Hg₃SeS (space group P2₁/m, no. 11) by r²SCAN+rVV10 => formation energy from the elements -0.10 eV/atom
Cs₂Tl₂IrO₄ (space group C2/m, no. 12) by r²SCAN+rVV10 => m*_DOS (electrons) 8.5 m_0, effective density of states for electrons at T = 300 K 6.3e+20 cm^-3, gap to the next-higher conduction band in the same spin channel 0.00 eV, valence-band hole effective mass 1.9 m_0, mh* (DOS) 2.4 m_0, effective density of states in the valence band at 300 K 9.6e+19 cm^-3
Sc₅RuAu₄ (space group P4/mmm, no. 123) by r²SCAN => zz component of the Ru electric-field-gradient tensor in its principal axis system 5.56 ×10²¹ V/m², electric field gradient asymmetry η at the ruthenium nucleus 0.00, magnitude of CQ(Ru) 61.9 MHz, highest pure quadrupole resonance frequency of ruthenium 18.6 MHz
La₂MgAu₄Ga₃ (space group P-4m2, no. 115) by r²SCAN => calculated band gap 0.00 eV
Mg4Ag5Ga2 (space group C2/m) by r²SCAN => mean Bader effective charge QB of Mg 1.55 e, mean Bader effective charge QB of Ag -0.99 e, mean Bader effective charge QB of Ga -0.61 e
La₂RhIr₃Si₄ (space group P-4m2, no. 115), Mössbauer hyperfine parameters of 193Ir by r²SCAN => mean isomer shift δ with respect to metallic iridium 0.87 mm/s
Na₆CdBr₆Cl₂ (space group Fm-3m, no. 225) by r²SCAN => r2SCAN band gap before spin-orbit correction 3.97 eV
SrRh2Si9 (space group C2/c) by r²SCAN => mean Sr Bader volume 19.0 Å³, mean Rh Bader volume 19.1 Å³, mean Si Bader volume 16.5 Å³
CaMn₄In₈ (space group I4/mmm, no. 139) by r²SCAN => nearest-neighbour bond length d(Mn–In) 2.86 Å, nearest-neighbour bond length d(Ca–In) 3.23 Å
CrTa₂O₅N (space group Cm, no. 8) by r²SCAN+U => cell volume per atom 11.2 Å3/atom
Ca₂PtRuO₆ (space group C2/m, no. 12) by r²SCAN => calculated band gap 0.00 eV
Sc8As3PSe3 (space group R-3m) by r²SCAN => lightness in the CIE L*a*b* color space 58, a* (CIELAB colour) -2, b* value -12, chroma in the CIE L*a*b* colour space 12
Ca3Pd8Au (space group R3m) by r²SCAN => ρλ figure of merit along the worst transport axis 17.5 ×10⁻¹⁶ Ω m²
ScCuZn₁₁ (space group C2/m, no. 12) by r²SCAN => reflectance trough wavelength 570 nm, reflectance at the local minimum of the reflection spectrum 59 %
K₂ZrI₂Cl₄ (space group I4/mmm, no. 139) by r²SCAN+rVV10 => VB1–VB2 splitting 0.00 eV
RbMnCl₃·2H₂O (space group P-1, no. 2) by r²SCAN+U shifted to the HSE06 gap => static refractive index n(0) 1.63, high-frequency dielectric constant 2.67, index of refraction at 589 nm 1.65, birefringence Δn at long wavelengths 0.067, refractive-index anisotropy at 589 nm 0.071, V-number 48